Computed values

compound & case & theory & remark & energy of the crystal that it was cut from relative to the bulk wurtzite (P63mc) phase [meV per cation] \\
\hline
unsupported (110) nanosheet of 3 cation layers taken from cubic rock-salt AlN (Fm-3m) & adsorbate-free & r2SCAN+rVV10 & not checked against measurements & 289.1 \\